compound  symmetry  theory  Vzz at the Rh nucleus [×10²¹ V/m²]  rhodium electric field gradient (EFG) asymmetry parameter
La-Rh-Ga compound La3RhGa2  Pnma  r2SCAN meta-GGA  -15.5  0.76